Calculated properties

With r2SCAN+rVV10, we obtain for NaZnBi6 in R3m a cell volume per atom of 32.3 A^3/atom.